Crystal & Symmetry & System & Theory & Vacuum work function [eV] \\
\hline
CeRu3B2 & P6/mmm, No. 191 & (11-20) face & r²SCAN & 3.99 \\
V8NH2 & C2/m, No. 12 & (40-1) face & r²SCAN & 3.76 \\
PrPd3Zn2 & P6/mmm, No. 191 & (21-32) face & r²SCAN & 3.99 \\
Ba2AgTe4 & P-4m2, No. 115 & (113) face & r²SCAN & 4.29 \\
Y2BeC2 & I4/mmm, No. 139 & (105) face & r2SCAN+rVV10 & 3.29 \\
Hf5MnRu4 & P4/mmm, No. 123 & (105) face & r²SCAN & 4.37 \\
Zr4IrCu & I422 & (332) surface & r²SCAN & 3.87 \\
Cu3Ga & P63/mmc & (30-31) surface & r²SCAN & 4.68 \\